Simulation summary

Q: What does r²SCAN give for F in an interstitial position (Fᵢ) in titanium nitride (Ti₄N₅) [I4/m] (remark: with one N atom pushed out of its site)?
A: The volume occupied by a single inserted F atom is 18.9 Å^3.

Task: estimate the r²SCAN result for F in an interstitial position (Fᵢ) in orthorhombic IrSi.
Answer: volume occupied by a single inserted F atom 12.4 Å^3 and net spin moment change of the simulation cell after inserting one fluorine atom 0.00 Bohr magnetons

Task: estimate the r²SCAN result for F in an interstitial position (Fᵢ) in Ga₂SiTe [I4̄2d].
Answer: volume occupied by a single inserted F atom 5.9 Å^3 and net spin moment change of the simulation cell after inserting one fluorine atom 0.00 Bohr magnetons

Task: estimate the r²SCAN result for interstitial F in alpha-Al2O3 [R-3c].
Answer: volume occupied by a single inserted F atom 10.1 Å^3 and net spin moment change of the simulation cell after inserting one fluorine atom 1 Bohr magnetons

Task: estimate the r2SCAN+rVV10 result for F in an interstitial position (Fᵢ) in magnesium zinc telluride (Mg₂ZnTe₃) [Cc].
Answer: volume occupied by a single inserted F atom -4.0 Å^3 and net spin moment change of the simulation cell after inserting one fluorine atom 0.00 Bohr magnetons

Task: estimate the r²SCAN result for F in an interstitial position (Fᵢ) in scandium hafnium nitride (ScHf₅N₄) [C2/m].
Answer: volume occupied by a single inserted F atom 3.3 Å^3 and net spin moment change of the simulation cell after inserting one fluorine atom 0.00 Bohr magnetons

Q: What does r2SCAN+rVV10 give for F in an interstitial position (Fᵢ) in Cd₂MgSe₂S [Cmc2₁]?
A: The volume occupied by a single inserted F atom is 1.0 Å^3 and the net spin moment change of the simulation cell after inserting one fluorine atom is 0.00 Bohr magnetons.

Task: estimate the r²SCAN result for F in an interstitial position (Fᵢ) in In₂Se₂S [I4₁md].
Answer: volume occupied by a single inserted F atom -17.0 Å^3 and net spin moment change of the simulation cell after inserting one fluorine atom 0.00 Bohr magnetons